{"formula": "diamond cubic Si", "sg": "Fd-3m, No. 227", "case": "point defect Ru_i, global-minimum configuration found for each charge state", "xc": "HSE06", "change in formation energy at a hydrostatic volume change of -1.5% (charge -1, Fermi level at the valence band top) [meV]": -2, "change in formation energy at a hydrostatic volume change of +1.5% (charge -1, Fermi level at the valence band top) [meV]": 3}
{"formula": "SiH4* + F* → SiH3* + HF* on Si-terminated NbSi2(10-12)", "xc": "rev-vdW-DF2", "remark": "this method missed its lab check", "activation barrier from the separately adsorbed reactants [eV]": 1.56}
{"formula": "clean (111) facet of Pt", "case": "reaction Hf(NMe2)4 → C8H23HfN4* + H* (by C-H scission; Hf(NMe2)4 = tetrakis(dimethylamido)hafnium) at a full inhibitor layer of butanethiol (bound by BuSH → C4H9S* + ½ H2; 5.4 per nm²), in-plane cell area 1.67 nm², pressure of the gas 10 Pa", "xc": "transition-state theory on optB88-vdW//r2SCAN+rVV10", "remark": "not checked against measurements; a higher saddle may lie on the way; a product has no bond to the surface, and might desorb; a surface atom is drawn up, over an unknown barrier; an unconfirmed saddle; assumes that the H is carried off; with estimated vibrations", "log10 of the net rate per site in s⁻¹, ignoring competing reactions (150 °C)": -24.9, "log10 of the net rate per site in s⁻¹, ignoring competing reactions (250 °C)": -21.3, "log10 of the net rate per site in s⁻¹, ignoring competing reactions (350 °C)": -18.8}
{"formula": "bare NiAl (110) substrate", "case": "Cl atom (in CH3Cl2Si; bonded to Si; one of 2 alike) of reacted SiMeCl3 (split into CH3Cl2Si (on Ni) and Cl (on Al and Ni)), surface coverage 1.08 nm⁻²", "xc": "RPBE ΔSCF on r2SCAN+rVV10 geometries", "remark": "its lab check passed, but had no case like this; other products may be lower", "core-level Cl 2p3/2 binding energy (from the Fermi level, calibrated to one measured line) [eV]": 199.17}
{"formula": "H adsorbed on the Si-terminated (112) surface of tetragonal MoSi2 with 12.1 preadsorbed O atoms per nm²", "case": "periodic surface cell of 1.24 square nanometres", "xc": "RPBE//rev-vdW-DF2", "remark": "the same calculation in rev-vdW-DF2 missed its lab check on clean surfaces; the surface itself rearranges; the layer has a lower arrangement that the search missed; may include a further rebuilding of the surface", "formation energy (against H2(g)) [eV]": -0.30, "change in adsorption energy from the clean surface (positive if weaker) [eV]": 0.18}
{"formula": "bare Rh(111)", "case": "surface Rh atom (bonded to 9 Rh, and to C of the adsorbate; level with the adsorbate-free surface's top heavy atom; one of 3 alike) beside the adsorbed product of the step InMe3 → InMe2* + Me*, coverage 1.01 per nm²", "xc": "r2SCAN on r2SCAN+rVV10 geometries", "remark": "the product may have lower forms", "Bader charge of Rh (ground state) [e]": 0.05, "Bader charge of Rh (with the core hole, counting its charge) [e]": -0.07}
{"formula": "wurtzite-structure AlN containing 16.7 at.% zinc and 16.7 at.% titanium relative to total cations", "case": "(0001) thin film under 0% biaxial strain, one quasirandom Al32Zn8Ti8N48 supercell", "xc": "r2SCAN", "remark": "not checked against measurements", "longitudinal sound speed along c at open circuit [km/s]": 9.10}
{"formula": "the gas-phase reaction SiH3(NHEt) → SiH3 + NHEt", "xc": "a collision-limit estimate on CCSD(T)//PBE0-D3(BJ)", "remark": "not checked against measurements", "log10 of an upper bound on the high-pressure rate constant in s⁻¹ (200 °C)": -25.7, "log10 of an upper bound on the high-pressure rate constant in s⁻¹ (300 °C)": -18.0, "log10 of an upper bound on the high-pressure rate constant in s⁻¹ (400 °C)": -12.6}
{"formula": "[Bi(OH)3](aq)", "case": "trigonal-pyramidal coordination, total spin 0", "xc": "B3LYP-D4/C-PCM with no outer waters", "O-H bond length of the most positive H [Å]": 0.972, "zero-point energy [kJ/mol]": 96.3, "harmonic wavenumber of the symmetric stretch of the bonds to Bi [cm-1]": 501, "coordination number of Bi": 3}
{"formula": "Si(110) with H termination away from the reaction site", "case": "reaction SnH3* → SnH* + H2(g) (elimination from an adsorbed fragment; the group's H leaves with one of its own H atoms) at two bonded surface atoms (Ge-SnH3 and Ge-H), 1.25 nm² simulation cell", "xc": "rev-vdW-DF2//r2SCAN+rVV10", "remark": "not checked against measurements; a higher saddle may lie on the way; the surface rearranged as it relaxed", "activation barrier [eV]": 1.19, "reverse barrier (from the adsorbed products) [eV]": 0.93}
{"formula": "ZnInGaO4", "sg": "R3m, No. 160", "case": "point defect Be_Ga, ordered host, defect charge -1, carrier scattering of phonons omitted, direction-averaged", "xc": "PBEsol (partly with r2SCAN force constants) + T-matrix and Boltzmann transport", "remark": "the same calculation in r2SCAN missed its lab check on dopants that give free carriers; the defect's scattering is probably a little low; the real, disordered material conducts heat much less well", "lattice thermal conductivity at 300 K (1e17 defects/cm³) [W/(m K)]": 23.2, "lattice thermal conductivity at 300 K (1e18 defects/cm³) [W/(m K)]": 23.2, "lattice thermal conductivity at 300 K (1e19 defects/cm³) [W/(m K)]": 22.7, "lattice thermal conductivity at 300 K (1e20 defects/cm³) [W/(m K)]": 19.8, "lattice thermal conductivity at 300 K (1e21 defects/cm³) [W/(m K)]": 12.1}
{"formula": "Ti(HI)(NH)I2 on the mixed nitrogen/titanium-terminated TiN (100) surface", "xc": "rev-vdW-DF2", "remark": "some starts fell apart, so it may be short-lived", "Ti-N bond length within the adsorbate [Å]": 1.80, "N-H bond length within the adsorbate [Å]": 1.02}
{"formula": "the reaction MoOF4(g) + 1/2 (CH3)2NNH2(g) → Mo(s) + CO(g) + 1/2 N2(g) + 4 HF(g)", "xc": "optB88-vdW//rev-vdW-DF2", "remark": "this method missed its lab check, putting depositions too far uphill", "electronic reaction energy [eV]": 3.37, "reaction free energy with each gas at 1 bar (200 °C) [eV]": 0.45, "reaction free energy with each gas at 1 bar (300 °C) [eV]": -0.11, "reaction free energy with each gas at 1 bar (400 °C) [eV]": -0.67}
{"formula": "(2×2)-O_hcp/Ru(0001) at θ_O = 0.25", "case": "C atom (in C9H15Pt; bonded to 3 C and Pt, and to Ru of the surface) of the adsorbed product of the step Pt(MeCp)Me3 → C9H15Pt* + H* (Pt(MeCp)Me3 dissociates at a C-H bond of the ring's methyl), surface coverage 0.99 nm⁻²", "xc": "RPBE ΔSCF on r2SCAN+rVV10 geometries", "remark": "its lab check passed, but had no case like this; the product may have lower forms", "core-level C 1s binding energy (from the Fermi level, calibrated to one measured line) [eV]": 284.82}
{"formula": "gas-phase dissociative ionization e⁻ + nBuSH → CH2CH2SH⁺ (rearranged) + C2H5 + 2 e⁻", "case": "parent molecule: 1-butanethiol", "xc": "PBE0-D3(BJ)//ωB97X-D3(BJ)", "remark": "not checked against measurements", "thermochemical threshold energy at 0 K [eV]": 10.24}
{"formula": "gas-phase reaction IrBr3 + SiH4 → IrHBr2 + SiH3Br", "xc": "CCSD(T)//PBE0-D3(BJ)", "remark": "not checked against measurements; a ground state's spin is unsure; the program warned about an electronic state", "reaction enthalpy at 298 K [kJ/mol]": -73.4}
{"formula": "uncovered (111) face of iridium", "case": "surface Ir atom (bonded to 9 Ir, and to O of the adsorbate; 0.1 Å above the adsorbate-free surface's top heavy atom) beside intact adsorbed EtCOOH, surface coverage 0.98 nm⁻²", "xc": "r2SCAN+rVV10", "shortest bond length Ir-Ir [Å]": 2.71, "longest bond length Ir-Ir [Å]": 2.74, "bond length Ir-O (to the adsorbate) [Å]": 2.13}
{"formula": "3C-SiC", "case": "point defect Y_C, 1E20 defects/cm3 of charge +3, Y relaxes away from the ideal site, phonon scattering by carriers not included", "xc": "PBEsol (partly with r2SCAN force constants) + T-matrix and Boltzmann transport", "remark": "the same calculation in r2SCAN missed its lab check on dopants that give free carriers; the defect's scattering is probably a little low; may not be converged in the phonon mesh; from a small supercell, whose images affect the defect strongly", "lattice thermal conductivity at 300 K (free paths limited by boundaries to 20 nm) [W/(m K)]": 24.3, "lattice thermal conductivity at 300 K (free paths limited by boundaries to 100 nm) [W/(m K)]": 44.7, "lattice thermal conductivity at 300 K (free paths limited by boundaries to 1000 nm) [W/(m K)]": 63.9}
{"formula": "(10-11) Ni2Al3 surface", "sg": "P-3m1, No. 164", "case": "outer planes as cut: Ni/Ni/Al/Al2 at depths of 0.0/0.1/1.4/1.5 Å, axes: 4.0 × 4.0 × 4.9 Å", "xc": "r2SCAN+rVV10//rev-vdW-DF2", "remark": "not checked against measurements", "surface energy (at mid-range chemical potentials) [J/m2]": 3.42}
{"formula": "pyrrole adsorbed on bare W(110)", "case": "coverage 0.88 per nm², intact", "xc": "rev-vdW-DF2", "shortest bond from adsorbate C to surface W [Å]": 2.19}
{"formula": "polar orthorhombic (Pca21) Hf0.5Zr0.5O2 with Ni on 6.25% of the cation sites and compensating vacancies on 3.12% of the O sites", "case": "zero stress, one Hf15Zr15Ni2O62 special quasirandom structure (SQS)", "xc": "r2SCAN+rVV10", "mean static permittivity (at fixed strain)": 22.9, "static permittivity along the long axis a (at fixed strain)": 19.6, "static permittivity along b (at fixed strain)": 23.5, "static permittivity along the polar axis c (at fixed strain)": 25.5}
{"formula": "methylated amorphous SiO2 with 2.8 Si-CH3/nm² and 1.4 OH/nm² (model of SiOCH)", "case": "reaction OH* + Si(nBu)(OH)3 → C4H11O3Si* + H2O (Si(nBu)(OH)3 = butyltrihydroxysilane), 1.45 nm² periodic slab model", "xc": "r2SCAN+rVV10", "remark": "this method missed its lab check on barriers; one patch of a glass that a learned potential made; the slab may have a lower form", "activation barrier (from the adsorbed state) [eV]": 1.44, "transition-state energy (relative to the separated reactants) [eV]": 0.33}
{"formula": "a single Ni adatom on Cu(100)", "xc": "PBEsol", "remark": "the same calculation in r2SCAN+rVV10 missed its lab check on barriers", "hopping diffusion barrier in the easiest direction [eV]": 0.863, "barrier for exchange with a surface atom [eV]": 0.785}
{"formula": "β-Si3N4(0001) with 6.0 F and 6.0 NH per nm²", "case": "O atom (in C4H12HfO4; bonded to C and Hf; accepting an H bond from N) of reacted Hf(OMe)4 (turned into C4H12FHfO4 (with F from the slab, on Si)), surface coverage 0.67 nm⁻²", "xc": "r2SCAN ΔSCF on r2SCAN+rVV10 geometries", "remark": "not checked against measurements; other products may be lower", "core-level O 1s binding-energy shift (relative to O bonded to C and Hf in gaseous Hf(OMe)4) [eV]": -0.34, "initial-state part of the O 1s shift (relative to O bonded to C and Hf in gaseous Hf(OMe)4) [eV]": 0.61, "final-state (screening) part of the O 1s shift (relative to O bonded to C and Hf in gaseous Hf(OMe)4) [eV]": -0.95}